Calculated properties

r2SCAN meta-GGA gives Cu<sub>3</sub>VSe<sub>4</sub> (copper vanadium selenide) (space group #215) a density of 5.32 g/cm³, an energy above competing phases of -126 meV/atom and a cohesive energy of 3.89 eV/atom.